When Zn3SSeTe (space group Cm) is calculated with r2SCAN+D3(BJ)-ATM, the V/N is 23 Å³ per atom.

We ran PBEsol+D3(BJ) on CaGa3 (space group Pm-3m) and found that its lowest zone-center optical phonon frequency (negative if imaginary) is 96.68 1/cm.